Simulation summary

According to r2SCAN+rVV10, the etch step *RuOCl2 + *Cl → RuOCl3(g) (the Ru is an adatom, and takes Cl from the terrace) on Ru(10-10) with 1.1 Cl per nm² on its terrace (0.92 nm² cell) (remark: r2SCAN+rVV10's magnetism here may be an artefact) has a Bader charge of the reacting Cl atom at the transition state of -0.49 e.